Computed values

formula  space group  theory  remark  result
BaLaMnO4  I4mm  r2SCAN+U  -  elastic constant (C11) 217 GPa; elastic constant (C12) 66.3 GPa; elastic constant (C13) 104 GPa; elastic constant (C33) 118 GPa; elastic constant (C44) 70.4 GPa; elastic constant (C66) 74.7 GPa
Pt2CuZn5  I4/mmm  r2SCAN meta-GGA  elastically unstable  elastic constant (C11) 218 GPa; elastic constant (C12) 58.6 GPa; elastic constant (C13) 139 GPa; elastic constant (C33) 198 GPa; elastic constant (C44) 72.8 GPa; elastic constant (C66) -26.3 GPa
beta-Ag2Se  -  r2SCAN meta-GGA  -  elastic constant (C44) 14.6 GPa; elastic constant (C55) 17.6 GPa; elastic constant (C66) 18.3 GPa
Fe11Ge5  P4/mmm  r2SCAN meta-GGA  -  elastic constant (C11) 287 GPa; elastic constant (C12) 50.6 GPa; elastic constant (C13) 125 GPa; elastic constant (C33) 193 GPa; elastic constant (C44) 61.9 GPa; elastic constant (C66) 6.9 GPa
Ti2W2Mn  I4/mmm  r2SCAN meta-GGA  -  elastic constant (C11) 272 GPa; elastic constant (C12) 94.9 GPa; elastic constant (C13) 106 GPa; elastic constant (C33) 227 GPa; elastic constant (C44) 70.7 GPa; elastic constant (C66) 81.7 GPa
La3GaN  Pm-3m  r2SCAN+rVV10  -  elastic constant (C11) 148 GPa; elastic constant (C12) 34.5 GPa; elastic constant (C44) 39.6 GPa
Ca2AgSi2  C2/m  r2SCAN meta-GGA  -  elastic constant (C44) 44.5 GPa; elastic constant (C55) 42.1 GPa; elastic constant (C66) 46.1 GPa; elastic constant (C15) 3.0 GPa; elastic constant (C25) 8.0 GPa; elastic constant (C35) 10.9 GPa
Y2W2Si2C  C2/m  r2SCAN meta-GGA  -  elastic constant (C46) 5.3 GPa
YCd3  Cmcm  r2SCAN meta-GGA  -  elastic constant (C44) 29.0 GPa; elastic constant (C55) 43.0 GPa; elastic constant (C66) 22.1 GPa
Sc2Pd6B  Fm-3m  r2SCAN meta-GGA  elastically unstable  elastic constant (C11) 218 GPa; elastic constant (C12) 137 GPa; elastic constant (C44) -14.4 GPa
MnNb3(PO4)6  P1  r2SCAN+U  -  elastic constant (C11) 126 GPa; elastic constant (C12) 32.0 GPa; elastic constant (C13) 45.9 GPa; elastic constant (C22) 125 GPa; elastic constant (C23) 46.7 GPa; elastic constant (C33) 69.3 GPa
MnH2P3O10·2H2O  P2/c  r2SCAN+U+rVV10  -  elastic constant (C11) 49.4 GPa; elastic constant (C12) 11.5 GPa; elastic constant (C13) 13.2 GPa; elastic constant (C22) 78.2 GPa; elastic constant (C23) 14.1 GPa; elastic constant (C33) 78.5 GPa
Pd7Cu  Fm-3m  r2SCAN meta-GGA  -  elastic constant (C11) 222 GPa; elastic constant (C12) 159 GPa; elastic constant (C44) 87.2 GPa
PdSeO3  P21/m  r2SCAN+rVV10  -  elastic constant (C11) 51.1 GPa; elastic constant (C12) 15.4 GPa; elastic constant (C13) 18.1 GPa; elastic constant (C22) 62.3 GPa; elastic constant (C23) 29.0 GPa; elastic constant (C33) 52.5 GPa
wurtzite-stannite Cu2MnSiS4  -  r2SCAN meta-GGA  -  elastic constant (C44) 26.4 GPa; elastic constant (C55) 26.5 GPa; elastic constant (C66) 27.7 GPa
Cu2Au3Zn2  C2/m  r2SCAN meta-GGA  -  elastic constant (C44) 21.2 GPa; elastic constant (C55) 43.8 GPa; elastic constant (C66) 48.8 GPa; elastic constant (C15) 8.4 GPa; elastic constant (C25) -7.6 GPa; elastic constant (C35) 1.8 GPa